## slab model of the orthorhombic Pca21 Hf0.5Zr0.5O2 (111) surface (free-standing, 5 cation layers), polar axis c, Hf and Zr in alternate planes, with 1 × (O replaced by N on the positive face and H⁺ added on the negative face) per 45 Å² cell
r²SCAN on r²SCAN+rVV10 geometries results
remark: not checked against measurements; sensitive to the arrangement of H
vacuum level difference between the polar faces (positive minus negative): 0.50 eV

## slab model of the orthorhombic Pca21 ZrO2 (011) surface (free-standing, 6 cation layers), polar axis c, bare
r²SCAN on r²SCAN+rVV10 geometries results
remark: not checked against measurements; it may have no barrier to the lower form; only metastable
vacuum level difference between the polar faces (positive minus negative): -1.07 eV